Simulation summary

According to DFT (LDA), the titanium chromium sulfide Ti3Cr3S [Cm, no. 8] (under biaxial strain of +2.4% in the (010) plane, other dimensions fixed) has a density of states within about 0.2 eV of the Fermi level of 0.787 states/eV per atom, an energy relative to the unstrained cell of 17.80 meV/atom and a mean in-plane stress, positive in tension of 8.694 GPa.

At the DFT (LDA) level, intermetallic YCoCu [Imma, no. 74] shows a density of states within about 0.2 eV of the Fermi level of 0.965 states/eV per atom, a spin polarisation near the Fermi level of -32.46 % and a largest spin moment on one atom of 0.412 μB.